DFT results

## MnNbAs2 [P-3m1, No. 164]
PBEsol results
a: 3.421 Å
lattice parameter c: 6.262 Å
density: 7.788 g/cm3
avg. NN distance rNN: 2.475 Å
minimum interatomic distance: 2.427 Å

## ordered TiGe0.75Si1.25 [C2, No. 5], neutral Ti antisite on the Ge site (site 3 of 3), calculated in a cell of 36 atoms
r2SCAN results
mean radial displacement of the defect's first coordination shell (positive outward): 0.017 Å
maximum host-atom displacement: 0.162 Å